Simulation summary

formula & system & method & remark & quadrupole coupling C_Q of ¹⁷O [MHz] \\
\hline
low-density a-InGaZnO$_{4}$ (ρ = 5.53 g/cm³) & O atom (bonded to 1 Ga and 3 Zn at 1.83 to 2.23 Å), defect-free, quenched sample 5 & LAK on r²SCAN geometries & such values missed their lab check; a learned potential made the glass & -2.17 \\